compound; case; functional; remark; Ni 2p3/2 core-level shift with respect to the substrate line [eV]
bare (010) surface of NiSi (space group Pnma, b < a and b < c); "surface Ni atom (bonded to 4 Si, and to Cl of the adsorbate; 0.3 Å above the adsorbate-free surface's top heavy atom; one of 2 alike) beside reacted SnCl4 (split into Cl2Sn (on Ni and Si) and 2 × Cl (on Si)), 0.89 nm⁻² coverage"; PBEsol ΔSCF on r²SCAN+rVV10 geometries; "its lab check passed, but had no case like this; the thin slab distorts; the surface is metastable, as it has a lower form; other products may be lower"; -0.88